At the PBEsol level, the band of the symmetric N-H stretch of weakly hydrogen-bonded NH2 bonded to Si (one mode per cell) at the reacting site after the step N-H* + SiMe2(NMe2)2 → N-SiMe(NMe2)2* + CH4 on β-Si3N4(0001) with NH2 and NH coverages of 6.0 and 6.0 nm⁻² (A_cell = 1.5 nm²) (remark: the product may have lower forms) shows a mean length of the bonds involved in the stretch of 1.026 Å.
At the r2SCAN+rVV10 level, the band of the O-H stretch of hydrogen-bonded OH bonded to Si (one mode per cell) at the reacting site after the step O-H* + O-MoCl4* → (O)2MoCl3* + HCl (earlier: MoCl5 binds at O-H and loses Cl as HCl) on SiO2 (amorphous, surface OH: 4.1 nm⁻²) (A_cell = 1.5 nm²) (remark: one small patch, and a learned potential made the glass; the product may have lower forms) shows a mean length of the bonds involved in the stretch of 0.975 Å, a longitudinal interatomic force constant (Cartesian IFC) of the bond of 42.8 eV/Å² and a H-bond contact distance between H and O of 1.76 Å.
According to PBEsol, the band of the O-H stretch of OH bonded to Ge (4 modes per cell) at the reacting site before the step O-H* + HfCl4 → O-HfCl3* + HCl on Ge(100)-(2×1) with coadsorbed OH and H (one pair per dimer, all OH along one edge of the dimer row) (A_cell = 1.3 nm²) has a mean length of the bonds involved in the stretch of 0.976 Å.
According to rev-vdW-DF2, the band of the symmetric N-H stretch of weakly hydrogen-bonded NH2 bonded to Al (6 modes per cell) on saturated AlN(10-10) with one Al–NH2 bond per topmost Al and one N–H bond per topmost N (A_cell = 0.9 nm²) has a mean length of the bonds involved in the stretch of 1.025 Å.
According to rev-vdW-DF2, the band of the antisymmetric Mo-O stretch of O bonded to Mo (one mode per cell) at the reacting site after the step O-H* + MoO2Cl2 → O-MoO2Cl* + HCl on Si(100)-(2×1) with coadsorbed OH and H (one pair per dimer, all OH along one edge of the dimer row) (A_cell = 1.2 nm²) (remark: the product may have lower forms) has a mean length of the bonds involved in the stretch of 1.701 Å.
At the PBEsol level, the band of the C-H stretch of CH bonded to two C and Hf (the lower in wavenumber of 2 such; one mode per cell) at the reacting site after the step O-H* + Hf(MeCp)2Me(OMe) → O-Hf(MeCp)2(OMe)* + CH4 on hydroxylated α-Al2O3(0001) surface with 15.3 bridging OH groups per nm² (A_cell = 1.4 nm²) (remark: the product may have lower forms) shows a mean length of the bonds involved in the stretch of 1.101 Å.
According to PBEsol, the band of the Ge-H stretch of GeH3 bonded to Si (one mode per cell) at the reacting site after the step GeH4(g) → GeH3* + H* (at the two atoms of one dimer (bare Si and bare Si)) on clean Si0.25Ge0.75(001)-2×1 (A_cell = 2.5 nm²) (remark: the product may have lower forms) has a mean length of the bonds involved in the stretch of 1.537 Å.